Computed values

Compound & Case & Functional & Remark & Maximum total ionisation cross section by electron impact [Å²] & Electron energy at the ionization cross section maximum [eV] \\
\hline
gaseous Hf(vinyl)4 & name: tetravinylhafnium & binary-encounter-Bethe (BEB) theory on Hartree-Fock orbitals with an ωB97M-V threshold & not checked against measurements; Hartree-Fock's electronic state may differ from DFT's & 24.0 & 70 \\
gaseous MoCl2(CO)2 & name: dicarbonyldichloromolybdenum & binary-encounter-Bethe (BEB) theory on Hartree-Fock orbitals with an ωB97M-V threshold & not checked against measurements; Hartree-Fock's electronic state may differ from DFT's & 15.4 & 80 \\
gaseous ZrCl(NH2) & name: amidochlorozirconium & binary-encounter-Bethe (BEB) theory on Hartree-Fock orbitals with an ωB97M-V threshold & not checked against measurements; Hartree-Fock's electronic state may differ from DFT's; a ground state's spin is unsure & 11.0 & 66 \\
gaseous SiF(NHMe) & name: fluoro(methylamido)silicon & binary-encounter-Bethe (BEB) theory on Hartree-Fock orbitals with an ωB97M-V threshold & not checked against measurements & 8.74 & 78 \\
gaseous GaMe2(OiPr) & name: isopropoxodimethylgallium & binary-encounter-Bethe (BEB) theory on Hartree-Fock orbitals with an ωB97M-V threshold & not checked against measurements & 18.2 & 78 \\
gaseous BMe(OH) & name: hydroxo(methyl)boron & binary-encounter-Bethe (BEB) theory on Hartree-Fock orbitals with an ωB97M-V threshold & not checked against measurements & 6.62 & 78 \\
gaseous SiCl3(acac) & name: (acetylacetonato)trichlorosilane & binary-encounter-Bethe (BEB) theory on Hartree-Fock orbitals with an ωB97M-V threshold & not checked against measurements & 24.5 & 78 \\
gaseous MoO2FCl & name: chlorofluorodioxomolybdenum & binary-encounter-Bethe (BEB) theory on Hartree-Fock orbitals with an ωB97M-V threshold & not checked against measurements; Hartree-Fock's electronic state may differ from DFT's & 9.32 & 97 \\